Compound & Space group & System & Functional & Result \\
\hline
NbVC (niobium vanadium carbide) & P3m1, No. 156 & (11$\bar{2}$0) surface plane, 7.5 Å film & r2SCAN & DOS near E$_F$ (about ±0.2 eV) 0.675 states/eV per atom \\
ZrTi$_2$CN$_2$(110) slab & I4mm, No. 107 & 8.7 Å film & r2SCAN & DOS near E$_F$ (about ±0.2 eV) 0.263 states/eV per atom \\
intermetallic NiAl$_2$(001) slab & Immm, No. 71 & 16.0 Å film & LDA & DOS near E$_F$ (about ±0.2 eV) 0.454 states/eV per atom \\
InGaTe$_2$ (indium gallium telluride) & R$\bar{3}$m, No. 166 & - & LDA & DOS near E$_F$ (about ±0.2 eV) 0.405 states/eV per atom; mean Fermi velocity ⟨v$_F$⟩ 9.703 10⁵ m/s \\